Simulation summary

Zr$_3$SeTe$_5$ in P3m1, -0.8% equibiaxial strain in (0001)
functional: r2SCAN+D3(BJ)
lattice strain perpendicular to the (0001) planes: 0.377 %